{"compound": "AsIn3NP", "space_group": "Cm", "system": "point defect S_{P} (site 1 of 2), 1 in 6", "method": "DFT-LDA", "remark": "doubtful: it includes the strain energy of another functional's geometry", "substitutional energy [eV]": -0.55}
{"compound": "ferric fluoride", "space_group": "I41/amd", "system": "point defect Co_{Fe}, 1 in 8", "method": "DFT (PBEsol)", "substitutional energy [eV]": 1.73}
{"compound": "N3YZr2", "space_group": "I4/mmm", "system": "point defect O_{N} (next to 1 Y and 5 Zr), 1 in 15", "method": "DFT-LDA", "remark": "doubtful: it includes the strain energy of another functional's geometry", "substitutional energy [eV]": -1.58}
{"compound": "P4Rh6Sc", "space_group": "P-6", "system": "point defect Pt_{Rh} (11-fold site), 1 in 18", "method": "optB88-vdW", "remark": "doubtful: it includes the strain energy of another functional's geometry", "substitutional energy [eV]": 0.51}
{"compound": "1T-titanium disulphide", "space_group": "P-3m1", "system": "point defect Ru_{Ti}, 1 in 9", "method": "r2SCAN+rVV10", "substitutional energy [eV]": 3.83}
{"compound": "Os2B3", "space_group": "P63/mmc", "system": "Mo substituting for Os, 1 in 16", "method": "PET-MAD-S 1.6 (machine-learned potential)", "substitutional energy [eV]": -0.44}
{"compound": "PtSe8SnZr2", "space_group": "P3m1", "system": "point defect P_{Se} (site 3 of 8), 1 in 32", "method": "PET-OMAD-S+D3(BJ) (machine-learned potential)", "substitutional energy [eV]": 1.61}
{"compound": "AsGa5InSb5", "space_group": "P3m1", "system": "point defect Se_{Sb} (site 1 of 5), 1 in 20", "method": "DFT (PBEsol)", "remark": "doubtful", "substitutional energy [eV]": -0.25}